{"formula": "orthorhombic CaPtGe (calcium platinum germanide)", "sg": "Imm2, #44", "xc": "optB88-vdW", "remark": "doubtful: it includes the strain energy of another functional's geometry", "formation energy [eV/atom]": -0.97}
{"formula": "monoclinic AuAlSe2 (gold aluminum selenide)", "sg": "P2/c, #13", "xc": "SevenNet-0 (machine-learned potential)", "formation energy [eV/atom]": -0.53}
{"formula": "monoclinic ordered Bi2Te2Se0.5S0.5", "sg": "P2/m, #10", "xc": "r2SCAN+rVV10", "formation energy [eV/atom]": -0.35}
{"formula": "trigonal ordered In0.25Ga0.5Al0.25P", "sg": "P3m1, #156", "xc": "PET-MAD-S 1.6 (machine-learned potential)", "formation energy [eV/atom]": -0.51}
{"formula": "hexagonal Sc3CuAl3Si2 (scandium copper aluminum silicide)", "sg": "P-62m, #189", "xc": "hybrid DFT (HSE06)", "remark": "doubtful: it includes the strain energy of another functional's geometry", "formation energy [eV/atom]": -0.67}
{"formula": "monoclinic Cs4KNaAt6", "sg": "C2/m, #12", "xc": "DFT (r2SCAN)", "formation energy [eV/atom]": -1.73}
{"formula": "Si4Ge2SnC", "sg": "Cm", "xc": "DFT-PBEsol", "formation energy [eV/atom]": 0.38}
{"formula": "tetragonal ordered SrGa0.5Al3.5", "sg": "P-4m2, #115", "xc": "hybrid DFT (HSE06)", "remark": "doubtful: it includes the strain energy of another functional's geometry", "formation energy [eV/atom]": -0.28}
{"formula": "cubic ScInF6 (scandium indium fluoride)", "sg": "Fm-3m, #225", "xc": "hybrid DFT (HSE06)", "formation energy [eV/atom]": -3.44}
{"formula": "monoclinic ZrHf2O6 (zirconium hafnium oxide)", "sg": "Cm, #8", "xc": "OFR2", "formation energy [eV/atom]": -3.49}
{"formula": "Y6WO12", "sg": "R-3", "xc": "hybrid DFT (HSE06)", "formation energy [eV/atom]": -3.47, "lab value": "formation enthalpy -6694 kJ/mol"}
{"formula": "hexagonal NaBC", "sg": "P-6m2, #187", "xc": "RPA@r2SCAN", "remark": "doubtful: it includes the strain energy of another functional's geometry", "formation energy [eV/atom]": -0.14}
{"formula": "IrBiTe", "sg": "P213", "xc": "hybrid DFT (HSE06)", "remark": "doubtful: it includes the strain energy of another functional's geometry", "formation energy [eV/atom]": -0.42}
{"formula": "MgZnPbSnSe4", "sg": "P2/m", "xc": "DFT (r2SCAN)", "formation energy [eV/atom]": -0.72}
{"formula": "orthorhombic intermetallic Mg3Co2Cu", "sg": "Cmmm, #65", "xc": "vdW-DF-cx", "formation energy [eV/atom]": 0.16}
{"formula": "orthorhombic intermetallic V2Co3Ni", "sg": "Cmmm, #65", "xc": "hybrid DFT (HSE06)", "formation energy [eV/atom]": 0.25}
{"formula": "orthorhombic ordered LaAu2Zn0.5Cd1.5", "sg": "C222, #21", "xc": "MACE-MPA-0 (machine-learned potential)", "formation energy [eV/atom]": -0.54}
{"formula": "rhombohedral RbSbF6", "sg": "R-3, #148", "xc": "SevenNet-l3i5 (machine-learned potential)", "remark": "doubtful: it relaxed to a cell whose proportions differ from the given one's by over 8%", "formation energy [eV/atom]": -2.63}
{"formula": "orthorhombic intermetallic VNiIrPt", "sg": "Pmmm, #47", "xc": "AM05", "formation energy [eV/atom]": -0.38}
{"formula": "tetragonal LaMn2Si2 (lanthanum manganese silicide)", "sg": "I4/mmm, #139", "xc": "DFT (r2SCAN)", "remark": "doubtful", "formation energy [eV/atom]": -0.54}
{"formula": "monoclinic Hg3Ga3SbAs2Te3", "sg": "Cm, #8", "xc": "DFT-PBEsol", "remark": "doubtful: it relaxed to a cell whose proportions differ from the given one's by over 8%", "formation energy [eV/atom]": -0.14}
{"formula": "monoclinic ordered Ge0.5Sn0.5S1.5Se0.5", "sg": "Pm, #6", "xc": "r2SCAN+D3(BJ)", "formation energy [eV/atom]": -0.40}
{"formula": "Cs2Te5", "sg": "C2/m", "xc": "PET-OMAD-S (machine-learned potential)", "formation energy [eV/atom]": -0.57}
{"formula": "monoclinic Sn5SiP6", "sg": "Cm, #8", "xc": "HSE06+D3(BJ)", "remark": "doubtful: it includes the strain energy of another functional's geometry", "formation energy [eV/atom]": 0.04}
{"formula": "cubic Mo6AlGe (molybdenum aluminum germanide)", "sg": "Pm-3, #200", "xc": "DFT (LDA)", "formation energy [eV/atom]": -0.25}
{"formula": "monoclinic ordered CsAu3Se1.5S0.5", "sg": "Cm, #8", "xc": "optB86b-vdW", "remark": "doubtful: it includes the strain energy of another functional's geometry", "formation energy [eV/atom]": -0.43}
{"formula": "monoclinic ordered LaPtSb0.5As0.5", "sg": "C2/m, #12", "xc": "optB86b-vdW", "remark": "doubtful: it includes the strain energy of another functional's geometry", "formation energy [eV/atom]": -1.24}
{"formula": "Au8SnSi", "sg": "P-42m", "xc": "DFT-PBEsol", "formation energy [eV/atom]": 0.04}
{"formula": "hexagonal intermetallic SrPtAl", "sg": "P-62m, #189", "xc": "hybrid DFT (HSE06)", "formation energy [eV/atom]": -0.82}
{"formula": "monoclinic BiSb3Se4Te2", "sg": "Cm, #8", "xc": "MACE-MPA-0 (machine-learned potential)", "remark": "doubtful: it includes the strain energy of another functional's geometry", "formation energy [eV/atom]": -0.26}
{"formula": "HfZrTi2N4", "sg": "Pmmm", "xc": "hybrid DFT (HSE06)", "remark": "doubtful: it includes the strain energy of another functional's geometry", "formation energy [eV/atom]": -1.76}
{"formula": "tetragonal BaLaCoSe4 (barium lanthanum cobalt selenide)", "sg": "I4mm, #107", "xc": "DFT-PBEsol", "formation energy [eV/atom]": -1.35}